DFT results

DFT (LDA) predicts that a bilayer of H-WSTe (S-W-Te from the bottom) sliding from AbA BcB to AbA CaC stacking (sites lettered from the bottom, anions in capitals) (remark: not checked against measurements; rough, as the gap is nearly or fully closed) has a change in the potential step ΔV = V(vacuum above) − V(vacuum below) of 136.4 mV, a 2D ferroelectric polarization (half the magnitude of the out-of-plane dipole change per area on switching) of 0.604 pC/m, a sliding energy barrier from AbA BcB stacking of 32.22 meV per unit cell, a sliding barrier per area (out of AbA BcB stacking) of 3.417 meV/Å², an activation barrier Ea for lateral sliding from the AbA CaC stacking order of 9.90 meV per unit cell and a peak interlayer shear stress (out of AbA BcB stacking) of 825 MPa.